DFT results

DFT-PBEsol run on Cl3 Hg1 Tl1 (Pnma), (100) slab, 9.1 Å film finished: ionization potential = 6.7 eV
optB88-vdW run on Hf1 S8 Sn2 Zr1, (100)-oriented film, about 12 Å thick finished: ionization potential = 6.3 eV
DFT-PBEsol run on F6 Re1 Zn1 (R-3), (11-20) slab, 5.2 Å film finished: ionization potential = 5.7 eV
HISS run on LiCaAs (Pnma), (001) surface, 7.8 Å film finished: ionization potential = 3.1 eV
DFT (r2SCAN) run on Cr1 H6 K2 Na1 (Fm-3m), (110) slab, 5.7 Å film finished: ionization potential = 4.4 eV
HISS run on Rb1 S2 Sc1, (11-20)-oriented film, about 10 Å thick, with Na for the outermost Rb finished: ionization potential = 5.7 eV
SOGGA run on Al1 O8 Sc1 Ta2 (Cmmm), (100) slab, 9.7 Å film finished: ionization potential = 6.0 eV
rev-vdW-DF2 run on Pt4 S3 Se5, 2D sheet (remark: doubtful) finished: ionization potential = 5.7 eV
hybrid DFT (HSE06) run on As1 Be2 P1 Sr1 (I4mm), (100) slab, 3.7 Å film (remark: doubtful: the cells may differ in a second way, such as a distortion that only some of them made, so their differences needn't come from the stated change) finished: ionization potential = 4.9 eV
DFT-PBEsol run on Ba1 Mg2 O3 (Immm), (100) slab, 8.9 Å film finished: ionization potential = 4.2 eV
rVV10 run on Cu2 S3 Zr1 (P2_1/m), 2D sheet, 3 layers finished: ionization potential = 5.5 eV
DFT-PBEsol run on Br1 Li1 O2 Po1 (P2_1/m), (001) slab, 14.3 Å film finished: ionization potential = 5.8 eV